First-principles data

reaction of the HF2⁻ ion with SiH(GeH3)(OH)-H (a cluster model of SiGe) in water that breaks the Si-H bond, with 3 extra explicit water molecules and 1 M etchant, via an associative route by PBE0-D3(BJ)/SMD//B3LYP-D4 (remark: this method missed its lab check) → G_rel of the reactant complex (RC) at 25 °C, with the infinitely separated reactants set to zero 18.3 kJ/mol, relative Gibbs energy of TS1 (Si-F formation, 25 °C, separated reactants taken as zero) 59.0 kJ/mol, ΔGIM relative to the sum of the isolated reactants (adduct intermediate, T = 25 °C) 33.0 kJ/mol, free energy of the Si–H cleavage/H-transfer transition state TS2 at 25 °C relative to the reactants at infinite separation 52.1 kJ/mol, Gibbs free energy of the product complex relative to the separated reactants at 25 °C -69.7 kJ/mol
cobalt disilicide (Fm-3m), interstitial He (He_i) diffusion, He takes an Co lattice site and ejects that atom along the path, under 1 bar of He gas, ideal dilute solution with no compound formed by r2SCAN + harmonic transition-state theory (remark: not checked against measurements; one saddle of the network is mostly a move of host atoms, with an assumed prefactor) → log₁₀ of the permeability Φ (atoms m⁻¹ s⁻¹) at 100 °C -45.4, log₁₀ of the permeability Φ (atoms m⁻¹ s⁻¹) at 400 °C -17.9, log₁₀ of the permeability Φ (atoms m⁻¹ s⁻¹) at 800 °C -5.1
monoclinic HfO2 (P21/c), Si on Hf's site next to Si on Hf's site, net spin 0 μB at charge 0 and 1 μB at charge -1 by HSE06 (remark: one charge is never the lowest (negative U)) → (0/-) defect level above the top of the valence band 4.90 eV, (0/-) defect level below the bottom of the conduction band 0.82 eV
gaseous TeH(NEt2), name: (diethylamido)hydridotellurium by ωB97X-D3(BJ) → Hirshfeld charge of the tellurium atom 0.12 e, charge from Hirshfeld population analysis on the lone H bound to the central Te -0.02 e, Hirshfeld charge of the diethylamido group -0.10 e
a-InGaO (In:Ga = 2:1), metal with a share of the trapped electrons at an O vacancy (charge 0) by r2SCAN ΔSCF (remark: not checked against measurements; a learned potential made the glass; some sites may ionize in a larger cell; some sites aren't minima in HSE06; some sites include a lasting rearrangement of the glass) → site-averaged Ga 2p CLS (16 Ga sites, site BE minus mean Ga BE in the defect-free film) -0.41 eV, lowest shift in Ga 2p core-electron binding energy (ΔCEBE) among 16 gallium sites, measured from the gallium mean in the defect-free film -0.87 eV, shift in Ga 2p core-electron binding energy (ΔCEBE) from the Ga average of the film without defects, maximum of 16 gallium sites 0.08 eV, 1-sigma scatter of the Ga 2p core-electron binding energy shift (ΔCEBE) across 16 sites where the atom concerned is gallium 0.26 eV, mean shift in Ga 2p core-electron binding energy (ΔCEBE) across the 12 sites whose first coordination shell is 3 O, measured from the Ga average in the defect-free film -0.41 eV, mean shift in Ga 2p core-electron binding energy (ΔCEBE) across the 4 sites whose first coordination shell is 4 O, measured from the Ga average in the defect-free film -0.39 eV
amorphous Ni50Zr50 with one Zr atom replaced by Sn, averaged over the different sites by r²SCAN (remark: not checked against measurements; a learned potential made the glass; only 2 sites gave a value; sites were chosen for an easy hop of the host's atom) → binding energy of the solute–V_Zr pair at neighbouring sites (positive = bound) -0.03 eV, Em into a neighbouring V_Zr 0.24 eV
amorphous SiO2 slab bearing 4.1 OH per square nanometer of surface, band of the O-H stretch of hydrogen-bonded OH bonded to Si (the higher in wavenumber of 2 such; one mode per cell) at the reacting site before the step O-H* + SiMe3(OMe) → O-SiMe2(OMe)* + CH4, supercell cross-section 1.5 nm² by rev-vdW-DF2 (remark: one small patch, and a learned potential made the glass) → mean bond length ⟨r⟩ of the stretching bonds 0.985 angstrom
amorphous In-Ga-Zn oxide (In:Ga:Zn = 1:1:2), nearest metal to an H on metal at an O vacancy holding two H (charge 0) by LAK on r2SCAN geometries (remark: such values missed their lab check; a learned potential made the glass; some sites include a lasting rearrangement of the glass) → mean absolute ⁶⁷Zn quadrupolar coupling constant C_Q over 7 sites where that atom is Zn 19.9 MHz, 7-site minimum of the magnitude of C_Q = eQV_zz/h for Zn-67 where the atom in question is Zn 13.1 MHz, maximum magnitude of the ⁶⁷Zn quadrupolar coupling constant C_Q over 7 sites where that atom is Zn 34.0 MHz, 1σ scatter of absolute ⁶⁷Zn C_Q values over 7 sites occupied by Zn 7.5 MHz